At the r²SCAN+rVV10 level, AgSc2O2(PO4) [C2/c] shows a heat of formation of -2.82 eV/atom.

At the r²SCAN level, tetragonal Ti₅Co₂CuC₅ [P4/mmm] shows a calculated bandgap energy of 0.00 eV.

At the r²SCAN level, rhombohedral Si₂OF₆ [R3̄] shows a bulk modulus K of 8 GPa.

According to r²SCAN+rVV10, trigonal ScAg₃GaBi₃ [P3m1] has a net spin moment of 0.00 μB/atom.

According to r²SCAN, orthorhombic TlPd₂TiO₅ [Imma] has an atomic volume of 12.7 Å^3/atom.

At the r²SCAN level, trigonal Nb₄V₃Mn₁₁ [P3̄m1] shows a crystallographic density D_x of 7.47 g/cm3, an E_coh of 4.17 eV/atom and a total DOS at the Fermi energy of 0.863 per eV per atom.

According to r²SCAN, the (103) surface plane of tetragonal YMnCoSi₂ [P4/nmm] has a surface energy σ of 1.56 J/m2.

At the r²SCAN level, monoclinic Ni₅Fe₆TiO₁₆ [P2/m] shows a net spin moment of 0.00 μB/atom.